When an O atom (bonded to 4 Ga; 3.67 Å from the defect) at interstitial H (charge -1; as a hydroxyl; nearest metals Zn at 2.3 Å, Ga at 2.3 Å, In at 2.5 Å, Ga at 2.8 Å and Ga at 3.0 Å) in amorphous In-Ga-Zn-O (In:Ga:Zn = 1:4:1) is calculated with DFT-r2SCAN (remark: such values missed their lab check; a learned potential made the glass; metals trap two of the electrons, and in HSE06 such forms are almost never as stable as charge +1), the nuclear quadrupole coupling constant C_Q of ¹⁷O is 2.03 MHz and the ηQ is 0.61. When Si–O bond cleavage in SiF₃-OSi(OH)₃ (a cluster model of SiO₂) by F⁻ in aqueous solution (1 extra explicit H2O, 1 M etchant, associative mechanism) is calculated with LC-ωPBE-D3(BJ)/SMD//B3LYP-D4 (remark: this method missed its lab check; the change with temperature is unreliable; with so few waters the barrier may be far off), the per-bond log10 TST rate (rate in s⁻¹) for 1 M etchant at T = 80 °C is 2.5.